cubic MgLiBi (F-43m), (110)-oriented surface, thickness t = 9.3 Å by rSCAN (remark: doubtful: the cells may differ in a second way, such as a distortion that only some of them made, so their differences needn't come from the stated change) => theoretical lowest direct band-gap energy E_dir 1.139 eV; vs experimental value: bulk MgLiBi (antifluorite type, F-43m): band gap 0.4 eV
α-cristobalite SiO2 (P41212), (100) surface, 10.2 Å film by PET-MAD-S 1.6 (machine-learned potential) => γ_surf 2.19 J/m²; vs experimental value: SiO2 (amorphous): mean surface energy 0.259 J/m² (296 K, surface enthalpy, dried precipitated silica gel, heat of solution calorimetry)
tetragonal TaTiRu2 (P4/mmm), (110)-oriented surface, thickness t = 4.4 Å by DFT (PBE) => γ_surf 2.18 J/m²
monoclinic ScYN2 (C2) by DFT (PBE) => average distance between Y and its 6 nearest neighbours 2.395 Å